With PBEsol, we obtain for Co$_3$Fe$_8$MnPt$_4$ (space group #99) a formation enthalpy of -0.06 eV per atom.

With MS-PBEl, we obtain for Ba$_2$MoO$_6$Sc (space group #225) a formation enthalpy of -2.80 eV per atom.

Calculations on ReSTe (space group #8) with SevenNet-0 (machine-learned potential) (remark: doubtful: it includes the strain energy of another functional's geometry) yield a formation enthalpy of -0.23 eV per atom.

With PBEsol, we obtain for Au$_3$ErLi$_2$ (space group #123) (remark: not the ground state; doubtful: the run may have ended in a false, metastable or unconverged electronic or spin state) a formation enthalpy of -0.62 eV per atom.